Crystal, Symmetry, System, Theory, Occupied surface-state energy relative to the VBM [eV], Scalar surface stress ½ Tr f (positive if tensile) [N/m]
Ba3SrNb2O9 (10-10), "P63/m, hexagonal", "terminated by 2 Ba (out of Ba2Nb2), with 2 O, O, O, 2 Nb (out of Ba2Nb2) and 2 O beneath", r2SCAN meta-GGA, 0.31, 0.6
farringtonite Mg3(PO4)2, P21/c, "(011) surface, ending in O over Mg, O, P and O", r2SCAN meta-GGA, 1.07, 0.9
2H-BaMnO3, P63/mmc, "(21-30) surface, ending in O over O, Ba and O", r2SCAN+U, 0.81, -0.1
Ba4Cu2O7 (001), "P21/c, monoclinic", "O-terminated, with Ba, O and Cu beneath", r2SCAN meta-GGA, 0.27, 0.6